{"formula": "amorphous InGaZnO4", "case": "O atom (bonded to 2 In and 1 Ga at 1.84 to 2.12 Å), no defects, quench #8", "xc": "HSE06 on r2SCAN geometries", "remark": "such values missed their lab check; a learned potential made the glass", "¹⁷O QCC (C_Q) [MHz]": 5.70}